DFT results

1. TiRuO4(0 1 0) slab [Cmmm, No. 65], slab thickness = 13.3 Å: r²SCAN magnetic moment 0.33 μB per atom
2. Fe2CoNi(1 1 0) slab [P4/mmm, No. 123], slab thickness = 7.2 Å: GGA-PBE magnetic moment 1.97 μB per atom
3. CoFe, thin film exposing the (110) face, ~10 Å thick: r²SCAN magnetic moment 2.34 μB per atom
4. CrMnTe2(1 1 0) slab [P4/mmm, No. 123], slab thickness = 5.7 Å: GGA-PBE magnetic moment 2.18 μB per atom
5. TiV3O8(0 1 0) slab [Immm, No. 71], slab thickness = 9.7 Å: HSE magnetic moment 0.25 μB per atom
6. TiCu, thin film exposing the (100) face, about 8 Å thick, with cobalt in place of the outermost copper: GGA-PBE magnetic moment 0.06 μB per atom
7. PdNi(10-10) slab [R-3m, No. 166], slab thickness = 4.6 Å: PW91 magnetic moment 0.54 μB per atom
8. LaGdPt2Bi2 [P-4m2, No. 115]: PW91+U magnetic moment 1.17 μB per atom
9. CoCuAl [F-43m, No. 216]: r²SCAN magnetic moment 0.42 μB per atom
10. NaFeO2 [R-3m], (11-20) surface, 8.6 Å film: LDA magnetic moment 0.42 μB per atom
11. β-MnB(0 0 1) slab, slab thickness = 8.2 Å: GGA-PBE magnetic moment 0.79 μB per atom
12. TiIrBr6 [C2/c, No. 15]: r²SCAN magnetic moment 0.12 μB per atom